{"compound": "amorphous SiO2 of low density", "system": "one Ar atom, at one cell's lowest site, centred 3.37 Å from the nearest atom of the undisturbed glass, closest contact Ar to O 3.38 Å", "method": "PBE0-D3(BJ) on r2SCAN+rVV10 geometries", "remark": "not checked against measurements; the glass is a bond-switching model", "solution energy (from the free gas, negative if bound) [eV]": -0.21}